DFT results

Task: estimate the rev-vdW-DF2 result for the band of the Si-O stretch of OH bonded to Si (the higher in wavenumber of 2 such; 2 modes per cell) at the reacting site after the step O-H* + Hf(NEtMe)4 → O-Hf(NEtMe)3* + HNEtMe on OH-terminated amorphous SiO$_{2}$ (4.1 OH nm⁻²) (1.5 nm² cell) (remark: such values missed their lab check in r2SCAN+rVV10; one small patch, and a learned potential made the glass; the product may have lower forms).
Answer: harmonic band position averaged over modes with intensities as weights 952 cm-1